compound	symmetry	method	mean atomic volume [Å^3/atom]
K2O6ICl	Pm	DFT (PBEsol)	18.2